DFT results

HSE06 gives Na-substituted polar orthorhombic ZrO2 with Na on 6.25% of cation sites and 4.69% of the O sites vacant to compensate it (fully relaxed, one Zr30Na2O61 special quasirandom structure (SQS), single-domain, x_1 along the long axis and x_3 along P, with P referenced to fluorite) (remark: not checked against measurements) a piezoelectric constant e33 of -0.55 C/m², a piezoelectric constant e31 of -0.91 C/m², a piezoelectric constant e32 of -1.36 C/m², a piezoelectric constant e15 of -0.01 C/m² and a piezoelectric constant e24 of 0.52 C/m².
r²SCAN gives polar orthorhombic (Pca21) ZrO2 with Mg on 3.12% of the cation sites, compensating vacancies on 1.56% of the O sites and uncompensated vacancies on 1.56% of the O sites (stress-free, one quasi-random Zr31MgO62 cell, single domain, axis 1 the long one and 3 along the polarization as counted from fluorite) (remark: not checked against measurements) a piezoelectric constant e33 of -1.46 C/m², a piezoelectric constant e31 of -1.60 C/m², a piezoelectric constant e32 of -1.70 C/m², a piezoelectric constant e15 of -0.25 C/m² and a piezoelectric constant e24 of 0.74 C/m².
r²SCAN predicts that Hf0.5Zr0.5O2 (polar orthorhombic, No. 29) doped with Ga and P on 6.25% and 6.25% of the cation sites respectively (fully relaxed, one Hf14Zr14Ga2P2O64 special quasirandom structure (SQS), single-domain, x_1 along the long axis and x_3 along P, with P referenced to fluorite) (remark: not checked against measurements; functionals disagree widely) has a piezoelectric constant e33 of -1.27 C/m².
r²SCAN gives strontium- and tin-codoped wurtzite AlN, with 25% and 25% of cation sites occupied, respectively (fully relaxed, single Al24Sr12Sn12N48 SQS, single domain) (remark: not checked against measurements; the gap is narrow, which makes responses unsure) a piezoelectric constant e33 of 1.33 C/m², a piezoelectric constant e31 of -0.13 C/m², a piezoelectric constant e15 of -0.17 C/m² and a piezoelectric constant e31,f of a clamped film of -0.64 C/m².
HSE06 predicts that polar orthorhombic (Pca21) HfO2 with Ca on 3.12% of the cation sites and W on 3.12% of the cation sites (stress-free, one quasi-random Hf30CaWO64 cell, single domain, axis 1 the long one and 3 along the polarization as counted from fluorite) (remark: not checked against measurements) has a piezoelectric constant e33 of -1.41 C/m², a piezoelectric constant e31 of -2.42 C/m², a piezoelectric constant e32 of -1.54 C/m², a piezoelectric constant e15 of -0.39 C/m² and a piezoelectric constant e24 of 0.53 C/m².
r2SCAN+rVV10 gives iron-doped wurtzite AlN (8.33% of cation sites) (fully relaxed, single Al44Fe4N48 SQS, single domain) (remark: not checked against measurements) a piezoelectric constant e33 of 1.44 C/m², a piezoelectric constant e31 of -0.57 C/m², a piezoelectric constant e15 of -0.29 C/m² and a piezoelectric constant e31,f of a clamped film of -1.01 C/m².
PBEsol gives HfO2 (polar orthorhombic, No. 29) doped with Sc and Mo on 6.25% and 3.12% of the cation sites respectively (fully relaxed, one Hf29Sc2MoO64 special quasirandom structure (SQS), single-domain, x_1 along the long axis and x_3 along P, with P referenced to fluorite) (remark: not checked against measurements) a piezoelectric constant e33 of -1.44 C/m², a piezoelectric constant e31 of -1.96 C/m², a piezoelectric constant e32 of -1.59 C/m², a piezoelectric constant e15 of -0.30 C/m² and a piezoelectric constant e24 of 0.70 C/m².